{"formula": "H–Si(110) (one H on each surface Si)", "case": "ordered monolayer of the alkene C14H28 (Si-H* + R-CH=CH2 → Si-CH2CH2R*, R = dodecyl), surface density 4.79 molecules per nm², 2 in each cell", "xc": "BEEF-vdW on rev-vdW-DF2 geometries", "remark": "this kind of calculation missed its lab check; such changes were mostly too negative", "WF shift vs. uncoated substrate (flat-band vacuum-level step) [eV]": -0.71}
{"formula": "clean (110) facet of RuAl", "case": "ordered monolayer of the thiol C11H22S (R-SH → RS* + ½ H2, R = undec-10-enyl), surface density 3.19 molecules per nm², 2 in each cell", "xc": "BEEF-vdW on rev-vdW-DF2 geometries", "remark": "this kind of calculation missed its lab check; r2SCAN+rVV10's magnetism here may be an artefact; such changes were mostly too negative", "work function shift relative to the uncoated surface [eV]": -0.83}
{"formula": "clean Ta(110) single-crystal surface", "case": "ordered monolayer of the carboxylic acid C12H24O3 (R-COOH → RCOO* + ½ H2, R = 11-hydroxyundecyl), surface density 4.35 molecules per nm², 1 in each cell", "xc": "optB88-vdW on rev-vdW-DF2 geometries", "remark": "this kind of calculation missed its lab check; such changes were mostly too negative; noisy by about 0.05 eV; a carboxylate has bent over, and binds through its carbon too", "work function shift relative to the uncoated surface [eV]": -1.12}
{"formula": "clean Rh(111) single-crystal surface", "case": "ordered monolayer of the phosphonic acid C6H2F5O3P (R-PO(OH)2 → RPO3H* + ½ H2, R = pentafluorophenyl), surface density 3.22 molecules per nm², 2 in each cell", "xc": "BEEF-vdW on rev-vdW-DF2 geometries", "remark": "this kind of calculation missed its lab check; such changes were mostly too negative", "work function shift relative to the uncoated surface [eV]": -0.22}
{"formula": "bare Nb(110)", "case": "ordered monolayer of the thiol C4H10S (R-SH → RS* + ½ H2, R = butyl), 3.72 molecules per nm², 2 per cell", "xc": "r2SCAN+rVV10 on rev-vdW-DF2 geometries", "remark": "this kind of calculation missed its lab check; such changes were mostly too negative", "work function shift relative to the uncoated surface [eV]": -2.04}
{"formula": "hydroxylated m-HfO2(-111) surface, 2.3 terminal OH groups and 2.3 bridging OH groups per nm²", "case": "ordered monolayer of the silanetriol C4H12O3Si (O-H* + R-Si(OH)3 → O-Si(OH)2R* + H2O, R = butyl), surface density 4.58 molecules per nm², 2 in each cell", "xc": "rev-vdW-DF2", "remark": "this kind of calculation missed its lab check; such changes were mostly too negative; the silanes aren't cross-linked", "WF shift vs. uncoated substrate (flat-band vacuum-level step) [eV]": -1.01}
{"formula": "clean Re(0001) single-crystal surface", "case": "ordered monolayer of the thiol C18H38S (R-SH → RS* + ½ H2, R = octadecyl), surface density 4.36 molecules per nm², 2 in each cell", "xc": "BEEF-vdW on rev-vdW-DF2 geometries", "remark": "this kind of calculation missed its lab check; such changes were mostly too negative", "work function shift relative to the uncoated surface [eV]": -1.70}
{"formula": "hexagonal La2O3, clean (0001) surface", "case": "ordered monolayer of the amine C8H19N (R-NH2 → RNH2*, R = octyl), surface density 3.74 molecules per nm², 2 in each cell", "xc": "r2SCAN+rVV10 on rev-vdW-DF2 geometries", "remark": "this kind of calculation missed its lab check; such changes were mostly too negative", "WF shift vs. uncoated substrate (flat-band vacuum-level step) [eV]": -1.12}
{"formula": "clean (10-10) facet of AlN", "case": "ordered monolayer of the carboxylic acid C8H8O2 (R-COOH → RCOO* + H*, R = benzyl, H* on a surface anion), surface density 3.24 molecules per nm², 1 in each cell", "xc": "BEEF-vdW on rev-vdW-DF2 geometries", "remark": "this kind of calculation missed its lab check; such changes were mostly too negative", "WF shift vs. uncoated substrate (flat-band vacuum-level step) [eV]": -1.25}
{"formula": "clean wurtzite ZnO(10-10)", "case": "ordered monolayer of the alcohol C8H18O (R-OH → RO* + H*, R = octyl, H* on a surface anion), surface density 3.98 molecules per nm², 2 in each cell", "xc": "rev-vdW-DF2", "remark": "this kind of calculation missed its lab check; such changes were mostly too negative; protons moved, so the layer isn't quite the equation's product", "WF shift vs. uncoated substrate (flat-band vacuum-level step) [eV]": -0.97}
{"formula": "clean Au(111) single-crystal surface", "case": "ordered monolayer of the phosphonic acid C6H2F5O3P (R-PO(OH)2 → RPO3H* + ½ H2, R = pentafluorophenyl), surface density 3.43 molecules per nm², 2 in each cell", "xc": "r2SCAN+rVV10 on rev-vdW-DF2 geometries", "remark": "this kind of calculation missed its lab check; such changes were mostly too negative; without the herringbone reconstruction", "work function shift relative to the uncoated surface [eV]": 0.76}
{"formula": "clean Ag(111) single-crystal surface", "case": "ordered monolayer of the carboxylic acid C13H10O2 (R-COOH → RCOO* + ½ H2, R = biphenyl-4-yl), surface density 3.47 molecules per nm², 1 in each cell", "xc": "BEEF-vdW on rev-vdW-DF2 geometries", "remark": "this kind of calculation missed its lab check; such changes were mostly too negative", "work function shift relative to the uncoated surface [eV]": -0.18}